Calculated properties

Formula & Case & Theory & Remark & Result \\
\hline
gas-phase dissociative electron attachment e⁻ + Pd(allyl)H → PdH + allyl⁻ & - & CCSD(T)//ωB97X-D3(BJ) & not checked against measurements & thermodynamic threshold (T = 0 K) 1.84 eV \\
bare amorphous InGaZnO4 & Mg atom (bonded to 2 C, and to 2 O of the surface) of intact adsorbed MgCp2, coverage 0.86 per nm² & PBEsol ΔSCF on r2SCAN+rVV10 geometries & not checked against measurements; one small patch, and a learned potential made the glass; partly dissociated, with a bond stretched by over 18%; at best metastable, as a reacted form is lower & core-level Mg 2p3/2 binding-energy shift (relative to Mg bonded to 10 C in gaseous MgCp2) -0.55 eV \\